Simulation summary

Compound	System	Theory	Remark	Initial-state O 1s binding energy relative to the average for oxygen in the defect-free film [eV]	Initial-state O 1s core-level binding energy shift relative to the same atom in the defect-free structure [eV]
amorphous InGaZnO4 (cooled at 270 K/ps)	O atom (of a hydroxyl; neighbours Ga at 1.85 Å (which has 4 O), In at 2.21 Å (5 O); H at 0.967 Å; 0.97 Å from the defect) at interstitial H (charge +1; as a hydroxyl; nearest metals Ga at 2.5 Å, In at 2.7 Å, Zn at 3.0 Å, In at 3.2 Å and Ga at 3.6 Å)	r2SCAN	not checked against measurements; a learned potential made the glass; without the cell's charged background, about 0.2 eV higher per unit of positive charge; with the core hole its sign may differ	1.10	1.70